First-principles data

crystal  space group  theory  remark  net magnetization [μB/atom]
iron gallium boride FeGaB  Cmcm, orthorhombic  r2SCAN meta-GGA  -  0.58
lanthanum cobalt oxide La2CoO4  I4/mmm, tetragonal  HSE06 hybrid DFT  -  0.00
Mg5Hg3 intermetallic  P6_3/mcm, hexagonal  r2SCAN meta-GGA  -  0.00
MnFe2Sn3 intermetallic  Cmmm, orthorhombic  r2SCAN meta-GGA  -  1.26
cesium vanadium antimonide CsV6Sb6  C2/m, monoclinic  r²SCAN+rVV10  -  0.01
magnesium aluminum oxide MgAl4O7  C2/c, monoclinic  HSEsol  -  0.00
ZnSc2Se4  Pnma  r²SCAN+rVV10  -  0.00
lithium molybdenum nitride Li2MoN2  P6_3/mmc, hexagonal  r²SCANh  -  0.00
Mg3S3Cl4  Cm  r2SCAN meta-GGA  -  0.00
terbium chromium silicide TbCrSi  Pnma, orthorhombic  r2SCAN meta-GGA  4f moments left out  0.00
calcium hafnium oxide Ca2HfO4  Pbam, orthorhombic  HSEsol  -  0.00
magnesium hafnium arsenide MgHfAs2  I4_1/amd, tetragonal  r2SCAN meta-GGA  -  0.00